Calculated properties

When Al on a Co site at the Σ5 (310)[001] symmetric tilt grain boundary of CaF2-type CoSi$_{2}$ (substituting for Co 0.2 Å from the boundary plane, one solute atom per 0.89 nm²) is calculated with r2SCAN (remark: not checked against measurements), the segregation energy from substitutional solution in the CoSi$_{2}$ bulk (negative when the solute is bound) is -2.25 eV.